Computed values

| Crystal | Symmetry | Functional | Result | measured |
|---|---|---|---|---|
| orthorhombic WSiO4 | No. 30 | r2SCAN | volumetric mass density 8.223 g/cm^3; ⟨dNN⟩ 1.792 Å; a 5.160 Å; length of lattice vector b 4.243 Å; lattice parameter c 5.090 Å; ⟨dNN⟩ (W site, 6-fold coordination) 2.033 Å | - |
| orthorhombic SnSi | No. 24 | PBE | volumetric mass density 4.421 g/cm^3; ⟨dNN⟩ 2.525 Å; a 6.035 Å; length of lattice vector b 6.046 Å; lattice parameter c 12.09 Å | - |
| hcp Mo | - | PBE | volumetric mass density 9.917 g/cm^3; ⟨dNN⟩ 2.757 Å; a 2.757 Å; lattice parameter c 4.880 Å; closest interatomic contact involving molybdenum 2.757 Å | Mo (Im-3m): density = 10.22 g/cm³ (at STP) |
| Cd3Sn5S8 | Fmm2 | rev-vdW-DF2 | volumetric mass density 4.965 g/cm^3; ⟨dNN⟩ 2.644 Å; a 14.17 Å; length of lattice vector b 14.20 Å; lattice parameter c 7.889 Å; ⟨dNN⟩ (S site, 4-fold coordination) 2.715 Å | - |
| trigonal In2GaP2Sb | No. 156 | PBEsol | volumetric mass density 5.052 g/cm^3; ⟨dNN⟩ 2.530 Å; a 4.195 Å; lattice parameter c 20.83 Å; ⟨dNN⟩ (P site, 4-fold coordination) 2.524 Å | - |
| SrZnVO4 | I4mm | PBE | volumetric mass density 5.043 g/cm^3; ⟨dNN⟩ 1.930 Å; a 3.742 Å; lattice parameter c 12.60 Å; ⟨dNN⟩ (Zn site, 9-fold coordination) 2.626 Å | - |
| CsTe2Se6 | R-3m | PBEsol | volumetric mass density 4.633 g/cm^3; ⟨dNN⟩ 2.730 Å; a 9.420 Å; lattice parameter c 24.12 Å; ⟨dNN⟩ (Se site, 2-fold coordination) 2.592 Å | - |
| hexagonal WZr3Te8 | No. 187 | rVV10 | volumetric mass density 6.724 g/cm^3; ⟨dNN⟩ 2.905 Å; a 3.871 Å; lattice parameter c 28.13 Å; ⟨dNN⟩ (Zr site, 6-fold coordination) 2.932 Å | - |